monoclinic SrBr2·2H2O (space group C2/c, No. 15) by r2SCAN → energy offset between the first and second valence bands 0.00 eV
triclinic C16H15NO4S (space group P-1, No. 2) by r²SCAN+rVV10 → energy offset between the first and second valence bands 0.03 eV
orthorhombic Ag2GeTe2S (space group Cmc2_1, No. 36) by r²SCAN+rVV10 → energy offset between the first and second valence bands 0.16 eV
rhombohedral Rh2S3 (space group R-3, No. 148) by r2SCAN → energy offset between the first and second valence bands 0.09 eV
rhombohedral InTlBrCl (space group R3m, No. 160) by r²SCAN+rVV10 → energy offset between the first and second valence bands 2.06 eV
triclinic Al2CaSi6O16 (space group P1, No. 1) by r2SCAN → energy offset between the first and second valence bands 0.07 eV
orthorhombic RbHClF (space group Ima2, No. 46) by r2SCAN → energy offset between the first and second valence bands 0.06 eV
tetragonal Y2SrF8 (space group P4/mmm, No. 123) by r2SCAN → energy offset between the first and second valence bands 0.19 eV